monoclinic Ba₃Pt₇B₂ [C2/m, No. 12] by r2SCAN → a-axis length 9.872 angstrom, length of lattice vector b 5.700 angstrom, length of lattice vector c 8.561 angstrom
tetragonal TiIr₂Ga(100) surface [I4/mmm, No. 139], film 4.1 angstroms in thickness by WC → work function φ 4.27 eV